Calculated properties

Within B3LYP-D4/C-PCM, the third transition state in the aqueous cleavage of the Y-O bond of Y(OH)2(H2O)-OSi(OH)3 (a cluster model of a silicate of Y) by HF2⁻ (3 further explicit waters, etchant at 1 mol/L, a path on which the metal first binds the new group; at this point: Y-O breaks) is found to have an yttrium–oxygen separation along the bond to the leaving group of 3.094 Å and an abs(ν_imag) of 92 cm⁻¹.